a mean-field microkinetic model on optB88-vdW//rev-vdW-DF2 (worse than guessing on published processes) gives thermal ALD of CuAl2 on Al/Cu-terminated θ-CuAl2(101) from Cu(P(CH3)3)(acac), then Al(CH3)2Cl, then H2 (doses: 10 Pa for 2 s then 100 Pa for 10 s then 100 Pa for 10 s, with 5 s purges, acac: acetylacetonate) (remark: this model missed its lab check; growth from the precursor alone may be false; the precursor already loosens a ligand as it lands; the model has no sink for the precursor's carbon, so any that stays limits growth; saturation is unsure, as dense layers rebuild the surface; no growth of CuAl2, with solid C favoured; that may be false, as this functional puts deposition too far uphill; not yet steady) a net Al loading per cycle at T = 200 °C of -0.022 atoms/nm², a net Cu loading per cycle at T = 200 °C of 0.010 atoms/nm², a net Al loading per cycle at T = 300 °C of 0.062 atoms/nm² and a net Cu loading per cycle at T = 300 °C of 0.15 atoms/nm². a mean-field microkinetic model on r2SCAN+rVV10//rev-vdW-DF2 (worse than guessing on published processes) gives thermal ALD of RuAl on Al/Ru-terminated RuAl(110) from Ru(acac)3, then Al(CH3CH(CH2)CH3)3 (doses: 10 Pa for 2 s then 100 Pa for 10 s, with 5 s purges, acac: acetylacetonate) (remark: this model missed its lab check; the precursor already loosens a ligand as it lands; the model has no sink for the precursor's carbon, so any that stays limits growth; the slab's lower magnetic state isn't used; the cycles deposit an excess of the co-reactant's metal, with solid Al2O3 favoured; not yet steady) a net Al loading per cycle at T = 300 °C of 1.6 atoms/nm² and a net Ru loading per cycle at T = 300 °C of 0.00 atoms/nm². a mean-field microkinetic model on optB88-vdW//rev-vdW-DF2 (worse than guessing on published processes) gives thermal ALD of CuAl on Al/Cu-terminated η2-CuAl(001) (axes b < c < a) from Cu(P(CH3)3)(acac), then Al(CH3)3 (doses: 10 Pa for 2 s then 100 Pa for 10 s, with 5 s purges, acac: acetylacetonate) (remark: this model missed its lab check; growth from the precursor alone may be false; the model has no sink for the precursor's carbon, so any that stays limits growth; saturation is unsure, as dense layers rebuild the surface; no growth of CuAl, with solid Al2O3 favoured; that may be false, as this functional puts deposition too far uphill) a net Al loading per cycle at T = 100 °C of 0.00 atoms/nm², a net Cu loading per cycle at T = 100 °C of 0.00 atoms/nm², a net Al loading per cycle at T = 200 °C of 0.00 atoms/nm² and a net Cu loading per cycle at T = 200 °C of 0.0065 atoms/nm². a mean-field microkinetic model on rev-vdW-DF2 (worse than guessing on published processes) predicts that thermal ALD of Al3Ti on Al-terminated Al3Ti(110) from TiCpCl3, then Al(C2H5)3 (doses: 10 Pa for 2 s then 100 Pa for 10 s, with 5 s purges) (remark: this model missed its lab check; the model has no sink for the precursor's carbon, so any that stays limits growth; no growth of Al3Ti, with solid TiC favoured; that may be false, as this functional puts deposition too far uphill) has a net Al loading per cycle at T = 100 °C of 0.00 atoms/nm², a net Ti loading per cycle at T = 100 °C of 0.00 atoms/nm², a net Al loading per cycle at T = 200 °C of 0.00 atoms/nm², a net Ti loading per cycle at T = 200 °C of 0.00 atoms/nm², a net Al loading per cycle at T = 300 °C of 0.00 atoms/nm² and a net Ti loading per cycle at T = 300 °C of 0.00 atoms/nm². a mean-field microkinetic model on RPBE//rev-vdW-DF2 (worse than guessing on published processes) gives thermal ALD of NiAl on Al-terminated NiAl(100) from Ni(dmap)2, then AlCl3, then H2 (doses: 10 Pa for 2 s then 100 Pa for 10 s then 100 Pa for 10 s, with 5 s purges, dmap: 1-dimethylamino-2-propoxide) (remark: this model missed its lab check; growth from the precursor alone may be false; the precursor already loosens a ligand as it lands; the model has no sink for the precursor's carbon, so any that stays limits growth; saturation is unsure, as dense layers rebuild the surface; no growth of NiAl, with solid C favoured; that may be false, as this functional puts deposition too far uphill) a net Al loading per cycle at T = 100 °C of 0.00 atoms/nm² and a net Ni loading per cycle at T = 100 °C of 0.10 atoms/nm². a mean-field microkinetic model on r2SCAN+rVV10//rev-vdW-DF2 (worse than guessing on published processes) gives thermal ALD of Ni2Al3 on Al-terminated Ni2Al3(10-11) from Ni(EtCp)2, then Al(CH3)3 (doses: 10 Pa for 2 s then 100 Pa for 10 s, with 5 s purges) (remark: this model missed its lab check; the model has no sink for the precursor's carbon, so any that stays limits growth; saturation is unsure, as dense layers rebuild the surface; no growth of Ni2Al3, with solid C favoured; that may be false, as this functional puts deposition too far uphill) a net Al loading per cycle at T = 200 °C of 0.0072 atoms/nm² and a net Ni loading per cycle at T = 200 °C of 0.00 atoms/nm².